Calculated properties

Q: What does r²SCAN+rVV10 give for a C atom (bonded to 2 H and 2 C) of intact adsorbed (2,4-dimethylpentadienyl)(ethylcyclopentadienyl)ruthenium on bare Mo(110) (coverage 0.89 per nm²) (remark: partly dissociated, with a bond stretched by over 18%)?
A: The height above the topmost non-hydrogen atom of the adsorbate-free surface is 3.4 Å.

Task: estimate the r²SCAN+rVV10 result for a Br atom (bonded to Ti, and to Al of the surface; Br-Ti 2.63 Å, Br-surface Al 2.41 Å) of intact adsorbed TiBr4 on bare α-Al2O3 (0001) substrate (adsorbate coverage of 0.73 per nm²) (remark: partly dissociated, with a bond stretched by over 18%).
Answer: height above the topmost non-hydrogen atom of the adsorbate-free surface 2.7 Å

Task: estimate the r²SCAN+rVV10 result for an O atom (bonded to C, and to Zn of the surface; O-C 1.17 Å, O-surface Zn 2.27 Å) of intact adsorbed Mo(CO)6 on (0001)-oriented wurtzite-phase ZnO, surface-hydroxylated to 5.6 bridging OH groups/nm² (adsorbate coverage of 0.92 per nm²) (remark: the slab has an unscreened polarization field; a bond of the surface opens).
Answer: height above the topmost non-hydrogen atom of the adsorbate-free surface 0.7 Å

Task: estimate the r²SCAN+rVV10 result for an F atom (bonded to C, and to Hf of the surface; F-C 1.43 Å, F-surface Hf 2.43 Å) of intact adsorbed hexafluorobutadiene on bare (001) surface of monoclinic HfO2 (adsorbate coverage of 0.95 per nm²) (remark: the surface is metastable, as it has a lower form; at best metastable, as a reacted form is lower; a bond of the surface opens).
Answer: height above the topmost non-hydrogen atom of the adsorbate-free surface 1.0 Å

Task: estimate the r²SCAN+rVV10 result for an O atom (bonded to C; O-C 1.17 Å; one of 3 alike) of intact adsorbed Mo(CO)6 on pristine platinum (111) substrate (adsorbate coverage of 0.94 per nm²) (remark: at best metastable, as a reacted form is lower).
Answer: height above the topmost non-hydrogen atom of the adsorbate-free surface 2.7 Å

Q: What does r²SCAN+rVV10 give for an F atom (bonded to C; F-C 1.32 Å; one of 3 alike) of intact adsorbed hexafluoroacetylacetone (enol) on bare β-Ga2O3 (010) surface (adsorbate coverage of 0.73 per nm²) (remark: the surface is metastable, as it has a lower form; at best metastable, as a reacted form is lower; a bond of the surface opens)?
A: The height above the topmost non-hydrogen atom of the adsorbate-free surface is 3.2 Å.

Q: What does r²SCAN+rVV10 give for a Cl atom (bonded to Si; Cl-Si 2.09 Å; one of 2 alike) of intact adsorbed Si2Cl6 on bare β-Si3N4 (0001) surface (adsorbate coverage of 0.67 per nm²) (remark: the surface is metastable, as it has a lower form; partly dissociated, with a bond stretched by over 18%; at best metastable, as a reacted form is lower)?
A: The height above the topmost non-hydrogen atom of the adsorbate-free surface is 2.6 Å.

Q: What does r²SCAN+rVV10 give for an F atom (bonded to Mo; F-Mo 1.83 Å; one of 2 alike) of intact adsorbed MoF6 on clean (101) face of TiO2 in the anatase structure (adsorbate coverage of 0.86 per nm²) (remark: at best metastable, as a reacted form is lower)?
A: The height above the topmost non-hydrogen atom of the adsorbate-free surface is 1.8 Å.